Task: estimate the DFT (r2SCAN) result for the tungsten germanide WGe (P4/nmm).
Answer: net magnetic moment μ 0.00 μ_B/atom

Task: estimate the HSE06+D3 result for B35C2N35 (Pmm2).
Answer: net magnetic moment μ 0.00 μ_B/atom

Q: What does DFT (r2SCAN) give for the potassium lanthanum indium oxide KLa2InO5 (I4/mcm)?
A: The net magnetic moment μ is 0.00 μ_B/atom.

Q: What does DFT (r2SCAN) give for Ni6Pt5 (P1)?
A: The net magnetic moment μ is 0.63 μ_B/atom.

Experiment gives Sr2FeMoO6 (I4/m) a saturation moment per atom of 0.325 μB (tetragonal double perovskite, 100 K, 11.69% Fe/Mo antisite defects).
Task: estimate the DFT (r2SCAN) result for double perovskite strontium ferromolybdate (I4/m).
Answer: net magnetic moment μ 0.40 μ_B/atom

Q: What does r²SCAN+rVV10 give for Ba4As2Te (Cc)?
A: The net magnetic moment μ is 0.00 μ_B/atom.

Task: estimate the DFT (r2SCAN) result for HgCdOSe (Pca2_1).
Answer: net magnetic moment μ 0.00 μ_B/atom

Task: estimate the DFT (r2SCAN) result for Li4Sr4Sb3As (Pm).
Answer: net magnetic moment μ 0.00 μ_B/atom

Task: estimate the r²SCAN+rVV10 result for the Ba-Mn-Cu-Al compound Ba4MnCu4Al (P2_1/m).
Answer: net magnetic moment μ 0.00 μ_B/atom

Task: estimate the DFT (r2SCAN) result for LaSiTe3 (R-3).
Answer: net magnetic moment μ 0.00 μ_B/atom

Q: What does DFT (r2SCAN) give for the uranium aluminum carbide UAl4C4 (I4/m)?
A: The net magnetic moment μ is 0.00 μ_B/atom.

Q: What does DFT (r2SCAN) give for the nickel cobalt telluride NiCoTe4 (P2/m)?
A: The net magnetic moment μ is 0.00 μ_B/atom.

Q: What does DFT (r2SCAN) give for Cs4Rb8Cu12SbO4(AsO4)7 (R3m)?
A: The net magnetic moment μ is 0.00 μ_B/atom.

Task: estimate the DFT (r2SCAN) result for the zirconium aluminum silicide Zr2Al3Si (P6_3/mmc).
Answer: net magnetic moment μ 0.00 μ_B/atom

Q: What does r²SCANh give for ZnTa2O6 (P42/mnm)?
A: The net magnetic moment μ is 0.00 μ_B/atom.

Q: What does DFT (r2SCAN) give for the iridium niobium nitride Ir2Nb9N8 (R3m)?
A: The net magnetic moment μ is 0.00 μ_B/atom.